r2SCAN + SOC gives mobile holes (h⁺) in WCu$_{2}$Se$_{4}$ in P-42m (remark: The undoped crystal's own electrons and holes change the coefficient by 10 μV/K or more up to 10¹⁸ per cm³ at 900 K, and the second set's often at heavier doping and lower temperature too. Those values hang on the gap, and on giving electrons and holes the same relaxation time. r2SCAN usually makes a gap too narrow. HSE06 gives these bands a gap of 1.59 eV) a Seebeck coefficient at room temperature and a carrier concentration of 1e+18 cm⁻³ of 589 uV/K, a Seebeck coefficient at room temperature and a carrier concentration of 1e+19 cm⁻³ of 392 uV/K, a Seebeck coefficient at room temperature and a carrier concentration of 1e+20 cm⁻³ of 208 uV/K and a Seebeck coefficient at room temperature and a carrier concentration of 1e+21 cm⁻³ of 75 uV/K.

HSE06 gives mobile electrons in terbium tin sulfide Tb2SnS5 in Pbam a Seebeck coefficient at room temperature and a carrier concentration of 1e+18 cm⁻³ of -328 uV/K, a Seebeck coefficient at room temperature and a carrier concentration of 1e+19 cm⁻³ of -149 uV/K and a Seebeck coefficient at room temperature and a carrier concentration of 1e+20 cm⁻³ of -53 uV/K.

HSE06 + SOC predicts that mobile holes (h⁺) in SnZnF$_{6}$ in R-3 has a Seebeck coefficient at room temperature and a carrier concentration of 1e+18 cm⁻³ of 780 uV/K, a Seebeck coefficient at room temperature and a carrier concentration of 1e+19 cm⁻³ of 582 uV/K, a Seebeck coefficient at room temperature and a carrier concentration of 1e+20 cm⁻³ of 384 uV/K and a Seebeck coefficient at room temperature and a carrier concentration of 1e+21 cm⁻³ of 185 uV/K.

HSE06 + SOC gives electrons in Cu2SiSeS2 in Imm2 a Seebeck coefficient at room temperature and a carrier concentration of 1e+18 cm⁻³ of -494 uV/K, a Seebeck coefficient at room temperature and a carrier concentration of 1e+19 cm⁻³ of -300 uV/K, a Seebeck coefficient at room temperature and a carrier concentration of 1e+20 cm⁻³ of -131 uV/K and a Seebeck coefficient at room temperature and a carrier concentration of 1e+21 cm⁻³ of -31 uV/K.

r2SCAN + SOC predicts that free carriers (electrons) in double perovskite NbLa$_{2}$LiO$_{6}$ has a Seebeck coefficient at room temperature and a carrier concentration of 1e+18 cm⁻³ of -628 uV/K, a Seebeck coefficient at room temperature and a carrier concentration of 1e+19 cm⁻³ of -430 uV/K, a Seebeck coefficient at room temperature and a carrier concentration of 1e+20 cm⁻³ of -241 uV/K and a Seebeck coefficient at room temperature and a carrier concentration of 1e+21 cm⁻³ of -102 uV/K.

r2SCAN + SOC predicts that holes in AgCd2GaTe4 in I-42m (remark: The undoped crystal's own electrons and holes change the coefficient by 10 μV/K or more up to 10¹⁸ per cm³ at 900 K, and the second set's often at heavier doping and lower temperature too. Those values hang on the gap, and on giving electrons and holes the same relaxation time. r2SCAN usually makes a gap too narrow. HSE06 gives these bands a gap of 1.18 eV) has a Seebeck coefficient at room temperature and a carrier concentration of 1e+18 cm⁻³ of 433 uV/K, a Seebeck coefficient at room temperature and a carrier concentration of 1e+19 cm⁻³ of 250 uV/K, a Seebeck coefficient at room temperature and a carrier concentration of 1e+20 cm⁻³ of 108 uV/K and a Seebeck coefficient at room temperature and a carrier concentration of 1e+21 cm⁻³ of 33 uV/K.

HSE06 + SOC predicts that holes in Ba4Zr3S10 in I4/mmm has a Seebeck coefficient at room temperature and a carrier concentration of 1e+18 cm⁻³ of 633 uV/K, a Seebeck coefficient at room temperature and a carrier concentration of 1e+19 cm⁻³ of 437 uV/K, a Seebeck coefficient at room temperature and a carrier concentration of 1e+20 cm⁻³ of 255 uV/K and a Seebeck coefficient at room temperature and a carrier concentration of 1e+21 cm⁻³ of 97 uV/K.

HSE06 + SOC predicts that free carriers (electrons) in antifluorite Na$_{2}$Te has a Seebeck coefficient at room temperature and a carrier concentration of 1e+18 cm⁻³ of -306 uV/K, a Seebeck coefficient at room temperature and a carrier concentration of 1e+19 cm⁻³ of -130 uV/K and a Seebeck coefficient at room temperature and a carrier concentration of 1e+20 cm⁻³ of -34 uV/K.